First-principles data

Task: estimate the r²SCAN result for an O atom (bonded to 1 In, 1 Ga and 2 Zn; 3.57 Å from the defect) at interstitial H (charge +1; as a hydroxyl; nearest metals Zn at 2.4 Å, Zn at 2.5 Å, In at 2.7 Å, Ga at 2.7 Å and Zn at 2.8 Å) in melt-quenched amorphous InGaZnO₄ (quench rate 3 K/ps) (remark: not checked against measurements; a learned potential made the glass; includes a lasting rearrangement of the glass; without the cell's charged background, about 0.2 eV higher per unit of positive charge; with the core hole its sign may differ).
Answer: O 1s BE shift (initial state only) vs. mean O BE of the defect-free film 0.05 eV and O 1s binding energy shift without final-state effects, relative to the same atom in the absence of the defect -0.06 eV